Computed values

r²SCAN gives CaRh3Ga2 [P6/mmm] (remark: doubtful) a density of states within about 0.2 eV of the Fermi level of 0.482 states/eV per atom.
PBEsol predicts that AgCuHgSnSe4 [I-4] has a lowest optical phonon at the zone centre (negative if imaginary) of 26.80 cm⁻¹, a mean lattice thermal conductivity at 300 K of 1.246 W/(m K), a lattice thermal conductivity along the c axis at 300 K of 1.100 W/(m K) and a mean lattice thermal conductivity at 300 K with a single isotope of each element of 1.249 W/(m K).
r²SCAN gives NiAu8 [I4/mmm] a calculated band gap of 0.00 eV.
PET-OMAD-S (machine-learned potential) gives Sr4PN3 [Cm] a bulk modulus of 29 GPa.